Simulation summary

When the TiSi2C3(010) surface (Imm2, no. 44) (slab thickness = 9.6 Å) is calculated with HSE06 hybrid DFT, the surface formation energy is 2.5 J m⁻².
We ran vdW-DF3-opt2 on the AlHf2C MAX phase(11-20) surface (slab thickness = 8.1 Å) (remark: doubtful: it includes the strain energy of another functional's geometry) and found that its surface formation energy is 2.6 J m⁻².
We ran HSE06 hybrid DFT on the SnMg3Se4(100) surface (I-42m, no. 121) (slab thickness = 15.4 Å) (remark: doubtful: it includes the strain energy of another functional's geometry) and found that its surface formation energy is 0.8 J m⁻².
When the BaAsF(110) surface (Cmcm, no. 63) (slab thickness = 8.5 Å) is calculated with GGA-PBEsol, the surface formation energy is 0.6 J m⁻².
We ran HISS on the GeO2(001) surface (C2/m, no. 12) (slab thickness = 6.0 Å) (remark: doubtful: it includes the strain energy of another functional's geometry) and found that its surface formation energy is 0.7 J m⁻².
When the Ti2Sc2Ge2N(100) surface (I4/mmm, no. 139) (slab thickness = 10.0 Å) is calculated with r2SCAN+SOC (remark: doubtful: it includes the strain energy of another functional's geometry), the surface formation energy is 1.7 J m⁻².
We ran GGA-PBEsol on the Al3Fe4Ta(110) surface (P4/mmm, no. 123) (slab thickness = 6.2 Å) and found that its surface formation energy is 2.5 J m⁻².
We ran HSE06 hybrid DFT on the (010) surface of In2GeTe6 (C2/c) (13.4 Å film) (remark: doubtful: it includes the strain energy of another functional's geometry) and found that its surface formation energy is 0.3 J m⁻².